Simulation summary

## [Ca(C10H12N2O8)(H2O)2]²⁻(aq), dodecahedral, singlet, ligand bound by 2 amine N and 4 carboxyl O; ligand, in any protonation state: ethylenediaminetetraacetate
ωB97M-V/SMD//B3LYP-D4 with no outer waters results
q_IAO(Ca): 1.72 e
intrinsic atomic orbital charge on the ethylenediaminetetraacetate ligand: -3.74 e
average net charge per water ligand from IAO population analysis: 0.01 e
intrinsic atomic orbital (IAO) charge of the most positive hydrogen: 0.421 e